With HSE12, we obtain for Zr2Sc2O7 (space group No. 12) (remark: doubtful) a hole mass (harmonic mean over directions) of 2.559 m_e.
Calculations on Bi3SbO2S4 (space group Cm) with WC (remark: doubtful) yield a hole mass (harmonic mean over directions) of 1.315 m_e.
Calculations on Al5As4Bi (space group No. 82) with GGA-PBEsol yield a hole mass (harmonic mean over directions) of 0.199 m_e.
With LAK, we obtain for TaSr2BaN3 (space group No. 38) (remark: doubtful) a hole mass (harmonic mean over directions) of 1.141 m_e.
With HSE12s+SOC, we obtain for W2ZrO8 (space group No. 164) (remark: doubtful) a hole mass (harmonic mean over directions) of 2.865 m_e.
With LDA, we obtain for a sheet of ZrSe2 (space group P63mc) (4 layers) (remark: doubtful: the gap is so narrow that the bands may be inverted) a hole mass (harmonic mean over directions) of 0.171 m_e.
Calculations on ZnCd2BeS4 (space group No. 160) with vdW-DF2 yield a hole mass (harmonic mean over directions) of 0.441 m_e.
Calculations on Ca6SeTe5 (space group No. 12) with r²SCAN yield a hole mass (harmonic mean over directions) of 0.366 m_e.